Computed values

DFT (r2SCAN) run on GeIrSe (#4), self-localized electron (remark: no self-trapped carrier was found) finished: trapping energy E_trap = 0.00 eV
DFT (r2SCAN) run on Nb3Ga2(100) surface (#127), half a plane of Nb termination above Ga finished: surface relaxation Δz of the outer Nb atoms (relative to the slab center, outward positive) = -0.26 Å